Simulation summary

[r2SCAN] Cu5GePd4 (P-1): mean interband ε″ (800–2500 nm) = 39
[r2SCAN] BaRuIrB2 (I-4m2): mean interband ε″ (800–2500 nm) = 5.8
[r2SCAN] Au4Mg (Imma): mean interband ε″ (800–2500 nm) = 38
[r²SCAN+rVV10] Nb2NiTe6 (C2/m): mean interband ε″ (800–2500 nm) = 14
[r2SCAN] InPaPt6 (P4/mmm): mean interband ε″ (800–2500 nm) = 27
[r2SCAN] La2Pt3Zn (Fmmm): mean interband ε″ (800–2500 nm) = 26
[r2SCAN] PS5Zr4 (C2/m): mean interband ε″ (800–2500 nm) = 8.4
[r2SCAN] BiGe2Y2 (P4/mbm): mean interband ε″ (800–2500 nm) = 45